DFT results

At the r2SCAN+rVV10 on rescaled PBEsol geometries level, the open step edge parallel to [1-100] between (0001) terraces of Ti (P63/mmc) (unreconstructed monolayer-high steps modeled by a (1 1 -2 11) vicinal slab with 8.0 Å terraces, mean value for the two steps that alternate) (remark: this method missed its lab check; run without spin, though a magnetic state lies lower) shows an E_step per period along the step of 457 meV and a step energy per unit length of 90.0 meV/Å.

At the PBEsol level, the step edge parallel to [0001] between (10-10) terraces of Co (P63/mmc) (vicinal surface: (3-1-20), unreconstructed, step height: one layer, terrace width: 6.1 Å, terrace termination: short d12, edge termination: 2nd lowest PBEsol energy, min. CN: 5 (Co)) (remark: the same calculation in r2SCAN+rVV10 missed its lab check) shows an E_step per period along the step of 1116 meV and a step energy per unit length of 281.8 meV/Å.

According to PBEsol, the open ledge along [11-2] on the (111) surface terminated by the N layer of TiN (Fm-3m) (unreconstructed one-layer steps separated by 13.4 Å terraces on vicinal (7 11 9), minimum-energy edge termination in PBEsol with chemical potentials halfway between their limits, edge atom with fewest neighbors is N with 3, 1 fewer N per repeat length than bulk and terraces account for) (remark: the same calculation in r2SCAN+rVV10 missed its lab check; the unreconstructed terrace may be unstable against steps) has a step energy per repeat unit at the midpoint of the pure-element chemical potential limits of -1927 meV, a formation energy per unit length of step edge (chemical potentials centered between the pure-element bounds) of -373.7 meV/Å, a formation energy per step period at the chemical potential of elemental titanium of -3871 meV and a formation energy per step period at the chemical potential of elemental nitrogen of 16 meV.

According to RPBE on rescaled PBEsol geometries, the step along [-111] on the (211) surface of W (Im-3m) (unreconstructed, one layer high, from the vicinal (734) surface with terraces 15.6 Å wide) (remark: the same calculation in r2SCAN+rVV10 missed its lab check; not converged with the slab's thickness or the k-mesh) has an E_step per period along the step of 175 meV and a step energy per unit length of 63.1 meV/Å.

According to LDA on rescaled PBEsol geometries, the step edge parallel to [1-12] between (110) terraces of Rh (Fm-3m) (vicinal model: unreconstructed (11 9 -1), single-height steps, terrace width = 10.9 Å) (remark: the same calculation in r2SCAN+rVV10 missed its lab check) has an E_step per period along the step of 302 meV and a step energy per unit length of 65.7 meV/Å.